Simulation summary

With r2SCAN, we obtain for NdCu2Sn2 (space group P4/nmm) (remark: 4f moments left out) a net magnetic moment μ of 0.00 Bohr magnetons per atom.

With r2SCAN+rVV10, we obtain for Cs₆AlSb₃ (space group P2₁/m) a net magnetic moment μ of 0.00 Bohr magnetons per atom.

Calculations on CaWMoO₇ (space group Pma2) with r2SCAN yield a formation energy of -2.49 eV per atom.

Calculations on FeTiNbO₆ (space group P4₂nm) with r2SCAN+U yield a calculated density of 4.95 g cm⁻³ and an E_hull (compound itself excluded from the hull) of 23 meV/atom.

Calculations on LaThSb (space group P4/nmm) with r2SCAN+rVV10 yield a calculated density of 8.46 g cm⁻³, an atomization energy per atom of 5.34 eV per atom and a N(EF) of 1.025 per eV per atom.

With r2SCAN, we obtain for Pd₂B (space group I4₁/amd) a formation energy of -0.12 eV per atom.

With r2SCAN, we obtain for GdH₂ (space group Fm3̄m) a maximum on-site magnetic moment of 6.93 μ_B, a volume magnetization μ0M of 0.00 T, an absolute spin polarisation at the Fermi level of 0.0 % and an energy advantage of parallel spin alignment over the best alternative arrangement of -16 meV per magnetic atom.

With r2SCAN+U, we obtain for NiGeF₆ (space group R3̄) a calculated density of 4.43 g cm⁻³ and an E_hull (compound itself excluded from the hull) of -92 meV/atom.

With r2SCANh, we obtain for Rb₂SnO₃ (space group Cmcm) a volume of 19.0 Å³/atom.

Calculations on MnNbF₆ (space group P1̄) with r2SCAN+U yield a calculated density of 3.66 g cm⁻³ and an E_hull (compound itself excluded from the hull) of -7 meV/atom.

With r2SCAN, we obtain for NaAlTe₂ (space group I4/mcm) a calculated density of 4.31 g cm⁻³, an E_hull (compound itself excluded from the hull) of 12 meV/atom and an atomization energy per atom of 3.13 eV per atom.

Calculations on Y₂Pt₃Be (space group R3̄m) with the learned potential PET-MAD, at its own relaxed structure and not DFT's yield an equilibrium volume predicted by a machine-learned interatomic potential of 17.40 Å³/atom, a formation energy from a machine learning potential at its own optimized geometries of -1.076 eV per atom and a ΔE_MLIP vs. competing phases (all phases MLIP-relaxed) of 133 meV/atom.

With the RPA on formation and cohesion (on PBEsol's orbitals), we obtain for Ti₂SnB (space group P6₃/mmc) a cohesive energy in the random-phase approximation of 4.87 eV per atom.

Calculations on Cu₂PtS₆ (space group Pnnm) with r2SCAN yield a volume of 16.9 Å³/atom.

With r2SCAN, we obtain for BaSrIn₂Ge₂ (space group P6₃/mmc) an incompressibility of 41 GPa.

Calculations on Sr₃V₂Re₂O₁₂ (space group P4mm) with r2SCAN+U yield a volume of 12.2 Å³/atom.

Calculations on Cs₂ThO₃ (space group C2/m) with r2SCAN+rVV10 yield a volume of 22.0 Å³/atom.

Calculations on TaTc₄P₂ (space group P4₂/mnm) with r2SCAN yield a calculated density of 10.49 g cm⁻³, an E_hull (compound itself excluded from the hull) of 177 meV/atom, an atomization energy per atom of 6.07 eV per atom and a N(EF) of 0.60 per eV per atom.

Calculations on LiSrAlAs₂ (space group I4̄m2) with r2SCAN yield a formation energy of -1.00 eV per atom.

Calculations on orthorhombic Sb₂Se₃ with HSE06 yield a calculated band-gap energy of 1.40 eV. In the lab, it shows a band gap of 1.2 eV (orthorhombic, 0 K, approximate).

With PBE, we obtain for Li₈SiAs (space group R3̄m) a calculated density of 1.74 g cm⁻³, an E_hull (compound itself excluded from the hull) of 53 meV/atom, an atomization energy per atom of 2.39 eV per atom and a N(EF) of 0.26 per eV per atom.

With r2SCAN+rVV10, we obtain for MgVI4 (space group R-3m) a calculated density of 4.85 g cm⁻³, an E_hull (compound itself excluded from the hull) of 2 meV/atom and an atomization energy per atom of 3.13 eV per atom.

Calculations on Na₃SbS₄ (space group I4̄2m) with r2SCAN yield a calculated smallest valence-to-conduction band separation at the same k-point of 2.79 eV.

With r2SCAN, we obtain for beta-Na₂ThF₆ an incompressibility of 58 GPa.